## step from cyclo[CH(O)CHCHCHCHCH]* and O* (initial state) to cyclo[CCHCHCH(O)CHCH]* and OH* (final state) on the Ir(100) facet
r²SCAN+rVV10//rev-vdW-DF2 results
remark: the same calculation in rev-vdW-DF2 missed its lab check; the barrier may be too low, as DFT didn't follow the whole path; a lower minimum lies just before the saddle
activation energy relative to the separately adsorbed reactants: 1.34 eV

## the reaction SiCH3* + H* → CH4* + Si* on Mo/Si-terminated tetragonal MoSi2(110)
RPBE//rev-vdW-DF2 results
activation energy relative to the separately adsorbed reactants: 2.26 eV